formula; case; functional; remark; result
SiGe (F-43m) at a substitutional Zn doping level of 3.7×10²⁰ cm⁻³ (Ge-site dopant fraction x = 1.56%); chemically ordered alloy, periodic neutral impurities, r2SCAN lattice of the undoped host, spin-orbit coupling neglected; DFT (r2SCAN); not checked against measurements; "shift of the lowest VBM sublevel (doped − undoped) -0.392 eV; spectral weight (SW) of the lowest of the levels split from the top of the valence band 18 %; ΔE on doping of the 2nd-lowest split VBM level 0.173 eV; spectral weight (SW) of the second lowest of the levels split from the top of the valence band 81 %"
cubic SrTiO3 (Pm-3m) with Si/(Si+Ti) = 3.7% (6.2×10²⁰ cm⁻³); periodically repeated neutral dopants, lattice constants fixed at the undoped r2SCAN values, no SOC; DFT (r2SCAN); not checked against measurements; "shift of the lowest VBM sublevel (doped − undoped) -0.020 eV; spectral weight (SW) of the lowest of the levels split from the top of the valence band 27 %; ΔE on doping of the 2nd-lowest split VBM level 0.063 eV; spectral weight (SW) of the second lowest of the levels split from the top of the valence band 71 %"
β-Ga2O3:Se (C2/m, [Se] = 6.3×10²⁰ cm⁻³, on 1.11% of O sites); neutral dopant superlattice, 3 Ga nearest neighbors, 1 of them tetrahedrally coordinated, lattice fixed at the undoped r2SCAN value, without SOC; DFT (r2SCAN); not checked against measurements; "shift of the lowest VBM sublevel (doped − undoped) -0.037 eV; spectral weight (SW) of the lowest of the levels split from the top of the valence band 73 %; ΔE on doping of the 2nd-lowest split VBM level 0.692 eV; spectral weight (SW) of the second lowest of the levels split from the top of the valence band 7 %"
F-43m GaAs with [Hg_Ga] = 1.4×10²¹ cm⁻³ (6.25% of Ga sites); periodically repeated neutral dopants, lattice constants fixed at the undoped r2SCAN values, no SOC; LAK on r2SCAN geometries; not checked against measurements; "shift of the lowest VBM sublevel (doped − undoped) -0.749 eV; spectral weight (SW) of the lowest of the levels split from the top of the valence band 12 %; ΔE on doping of the 2nd-lowest split VBM level 0.262 eV; spectral weight (SW) of the second lowest of the levels split from the top of the valence band 85 %"
Si3Ge (P-4m2) doped with thallium to 7.5×10²⁰ cm⁻³ (2.08% of the silicon sites); ordered alloy, periodic neutral dopants, site beside 2 Si and 2 Ge, undoped r2SCAN lattice, site symmetry mm2, no SOC; DFT (r2SCAN); "not checked against measurements; another form is close in energy, and other methods may prefer it"; "shift of the lowest VBM sublevel (doped − undoped) -0.744 eV; spectral weight (SW) of the lowest of the levels split from the top of the valence band 7 %; ΔE on doping of the 2nd-lowest split VBM level 0.147 eV; spectral weight (SW) of the second lowest of the levels split from the top of the valence band 44 %; doping-induced shift of the third-lowest level into which the valence band edge splits 0.219 eV; spectral weight of the third-lowest level into which the valence band edge splits 41 %"
Zn2SnO4 (P4122) with Zr on 6.25% of the Zn sites (1.5×10²¹ cm⁻³); periodic array of neutral dopants, site beside 6 O, at the undoped r2SCAN lattice, site symmetry 2, no spin-orbit coupling; HSE06 on r2SCAN geometries; "not checked against measurements; another form is close in energy, and other methods may prefer it"; "shift of the lowest VBM sublevel (doped − undoped) -0.434 eV; spectral weight (SW) of the lowest of the levels split from the top of the valence band 9 %; ΔE on doping of the 2nd-lowest split VBM level -0.098 eV; spectral weight (SW) of the second lowest of the levels split from the top of the valence band 47 %; doping-induced shift of the third-lowest level into which the valence band edge splits 0.023 eV; spectral weight of the third-lowest level into which the valence band edge splits 26 %"
Zn-site-doped ZnO (P63mc, [As]/([As]+[Zn]) = 6.25%, N_As = 2.6×10²¹ cm⁻³); periodic charge-neutral dopants, lattice of the undoped crystal from r2SCAN, site point group m, no spin-orbit coupling; TASK on r2SCAN geometries; not checked against measurements; "shift of the lowest VBM sublevel (doped − undoped) -0.090 eV; spectral weight (SW) of the lowest of the levels split from the top of the valence band 13 %; ΔE on doping of the 2nd-lowest split VBM level 0.009 eV; spectral weight (SW) of the second lowest of the levels split from the top of the valence band 52 %"
4H-SiC:O (P63mc, [O] = 1.3×10²¹ cm⁻³, 2.78% of Si sites); neutral dopants in a periodic cell, on a hexagonal site adjacent to 4 C, pure-host r2SCAN lattice, site symmetry m, spin-orbit coupling excluded; LAK on r2SCAN geometries; "not checked against measurements; another form is close in energy, and other methods may prefer it"; "change in energy with doping of the lowest level split from the top of the valence band, for minority spin -0.398 eV; spectral weight of the lowest-lying minority-spin level derived from the valence-band edge 10 %; shift of the second-lowest minority-spin VBM-derived level upon doping -0.116 eV; VBM spectral weight in the second lowest of its split levels (minority spin) 8 %; shift on doping of the third-lowest level into which the valence band edge splits, minority spin 0.023 eV; spectral weight of the third-lowest level into which the valence band edge splits, minority spin 39 %"